According to rMS-RPBEl, LuScSe₂ [P3̄m1] has a mean atomic volume of 21.6 Å^3/atom. At the r²SCAN level, C₃Ta₂Zr₂ [C2/m] (+1.5% shear strain between [001] and [010]) shows a theoretical band gap of 0.00 eV.